| formula | case | theory | remark | result |
|---|---|---|---|---|
| thermal ALD of Ru on Ru(0001) from Ru(CH3)Cp(CO)2, then N2O | doses: 10 Pa for 2 s then 100 Pa for 10 s, with 5 s purges | a mean-field microkinetic model on optB88-vdW//rev-vdW-DF2 (worse than guessing on published processes) | this model missed its lab check; the model has no sink for the precursor's carbon, so any that stays limits growth; self-limited growth | net Ru atom uptake per ALD cycle at 400 °C 3.3 atoms/nm² |
| thermal ALD of RuSi on Ru/Si-terminated CsCl-type RuSi(110) from Ru(acac)2(CO)2, then SiH4, then H2 | doses: 10 Pa for 2 s then 100 Pa for 10 s then 100 Pa for 10 s, with 5 s purges, acac: acetylacetonate | a mean-field microkinetic model on rev-vdW-DF2 (worse than guessing on published processes) | this model missed its lab check; the model has no sink for the precursor's carbon, so any that stays limits growth; saturation is unsure, as dense layers rebuild the surface; self-limited growth, off the film's composition, with solid SiO2 favoured | net Ru atom uptake per ALD cycle at 300 °C 0.41 atoms/nm²; net Si atom uptake per ALD cycle at 300 °C 0.62 atoms/nm² |